ordered TiSi₀.₅Ge₁.₅ (#20) | revTPSS (remark: doubtful: it includes the strain energy of another functional's geometry) | total energy with respect to the C2-ordered phase -5.341 meV/atom
ZrHf₂CN₂ (#5), Imm2-type ordering | PET-OMAD-S (machine-learned potential) | total energy with respect to the C2-ordered phase 0.137 meV/atom
Ag2Ga2SeS3 (Cm), P1 order with 67% unlike pairs | DFT-PBEsol | total energy with respect to the C2-ordered phase 28.95 meV/atom
ordered LiTa₀.₅Nb₀.₅O₃ (#12) | HSEsol (remark: doubtful: it includes the strain energy of another functional's geometry) | total energy with respect to the C2-ordered phase -0.563 meV/atom
ordered NbAs₀.₂₅P₀.₇₅ (#9), ordered Cc structure with 38% unlike-atom pairs | PET-MAD-S 1.6 (machine-learned potential) | total energy with respect to the C2-ordered phase -5.753 meV/atom
ordered CdSnAs₀.₅P₁.₅ (#8) | DFT-PBE | total energy with respect to the C2-ordered phase 25.11 meV/atom
SnGeTe2 (C2/m), C2/m order | WC (remark: doubtful: it includes the strain energy of another functional's geometry) | total energy with respect to the C2-ordered phase 1.701 meV/atom
TaNb3P4 (Cc), Cc order with 50% unlike pairs | DFT-r2SCAN | total energy with respect to the C2-ordered phase 0.171 meV/atom
InScSi₂O₇ (#15) | DFT (LDA) (remark: doubtful: it includes the strain energy of another functional's geometry) | total energy with respect to the C2-ordered phase 0.096 meV/atom
ordered Ta₀.₅Nb₀.₅P (#1) | DFT-r2SCAN (remark: doubtful: it includes the strain energy of another functional's geometry) | total energy with respect to the C2-ordered phase -0.219 meV/atom
Ga₂InSc₃N₆ (#12), ordered C2/m structure with 40% unlike-atom pairs | DFT-PBEsol | total energy with respect to the C2-ordered phase -11.74 meV/atom
TiIrBr6 (C2/c) | DFT-PBEsol (remark: doubtful: it includes the strain energy of another functional's geometry) | total energy with respect to the C2-ordered phase -25.64 meV/atom
Al₂Ga₂NP₃ (#8) | HSE06+D3(BJ) (remark: doubtful: it includes the strain energy of another functional's geometry) | total energy with respect to the C2-ordered phase 0.318 meV/atom
In2Ga2AlSb5 (F222) | DFT (LDA) (remark: doubtful: it includes the strain energy of another functional's geometry) | total energy with respect to the C2-ordered phase -1.668 meV/atom
In₂CdSe₂Te₂ (#40) | DFT-r2SCAN (remark: doubtful: it includes the strain energy of another functional's geometry) | total energy with respect to the C2-ordered phase 17.70 meV/atom
YLuSi2O7 (C2/c) | vdW-DF-cx (remark: doubtful: it includes the strain energy of another functional's geometry) | total energy with respect to the C2-ordered phase 1.926 meV/atom
Ti₂ScLuO₇ (#15) | SCAN (remark: doubtful: it includes the strain energy of another functional's geometry) | total energy with respect to the C2-ordered phase 4.213 meV/atom
InGaAs2 (C2), P-4m2 order | PBEsol+D3(BJ) (remark: doubtful: it includes the strain energy of another functional's geometry) | total energy with respect to the C2-ordered phase 6.963 meV/atom
ordered Sc₀.₅Ga₀.₅N (#166) | PET-MAD-S 1.6 (machine-learned potential) | total energy with respect to the C2-ordered phase -23.35 meV/atom